First-principles data

According to ωB97M-V//r2SCAN+rVV10, the reaction Hf(DME)* + 4 F* → Hf vacancy + HfF4(DME)(g) (DME = 1,2-dimethoxyethane) at a top Hf atom (originally bonded to 6 F; already out on the surface, 6.3 Å from its lattice site) on fluorinated monoclinic HfO2(-111), with 18.3 F per nm² (in a rebuilt form of the surface, 1.31 nm² cell) (remark: not checked against measurements; includes a rearrangement of the surface; the surface has many rebuilt forms, and lower ones may exist; the surface is metastable, as it has a lower form) has a desorption energy of the etch product of 3.72 eV.
At the r2SCAN+rVV10 level, the reaction Cr(acac)3* → Cr vacancy + Cr(acac)3(g) at a top Cr atom (originally bonded to 5 F) on CrF3(01-12) at its fivefold site (1.27 nm² cell) (remark: not checked against measurements; a state may be metastable; crowded by its periodic images; includes a rearrangement of the surface) shows a desorption energy of the etch product of 3.75 eV.